DFT results

BaSr (Cmmm, orthorhombic) was studied in LDA, where its DOS within ~0.2 eV of EF equals 1.110 states/eV per atom and its Fermi-surface average of vF equals 3.379 10⁵ m/s.
Within vdW-DF-cx, VWIrPt (Pmmm) (on the lattice of VWIrNi) is found to have a DOS within ~0.2 eV of EF of 0.486 states/eV per atom and a Fermi-surface average of vF of 6.235 10⁵ m/s.